Calculated properties

We ran r²SCAN shifted to the HSE06 gap+SOC on ordered YOI₀.₅Br₀.₅ (P4mm) and found that its static refractive index n(0) is 2.06, its optical dielectric constant is 4.24, its RI at 589 nm is 2.11, its optical anisotropy Δn in the long-wavelength limit is 0.109, its Δn at 589 nm is 0.120 and its Abbe value is 29.
We ran r²SCAN+rVV10 shifted to the HSE06 gap on Zn₄AsPI₂ (I-4) and found that its static refractive index n(0) is 2.56, its optical dielectric constant is 6.56, its RI at 589 nm is 2.77, its optical anisotropy Δn in the long-wavelength limit is 0.008, its Δn at 589 nm is 0.016 and its photon energy hν at the 1 per micron onset of direct absorption is 2.64 eV.
We ran r²SCAN+rVV10 shifted to the HSE06 gap on TlCa₂PuBr₈ (P2/m) and found that its static refractive index n(0) is 1.81, its optical dielectric constant is 3.28, its RI at 589 nm is 1.85, its optical anisotropy Δn in the long-wavelength limit is 0.027, its Δn at 589 nm is 0.028 and its photon energy hν at the 1 per micron onset of direct absorption is 4.23 eV.
When Ba2Ca(VO)2(PO4)4 (Pc) is calculated with r²SCAN shifted to the HSE06 gap, the static refractive index n(0) is 1.85, the optical dielectric constant is 3.44, the RI at 589 nm is 1.92, the optical anisotropy Δn in the long-wavelength limit is 0.041, the Δn at 589 nm is 0.061 and the Abbe value is 16.